Calculated properties

* Cl$_2$ on the clean TiN(111) surface, Ti-terminated, coverage 1.08 per nm², reacted: split into 2 × Cl (on Ti), 1 Cl-Cl bond opened: r2SCAN+rVV10 (remark: the slab's magnetism is unchecked; the slab's magnetism is probably much exaggerated) nonlocal dispersion term of the adsorption energy -0.29 eV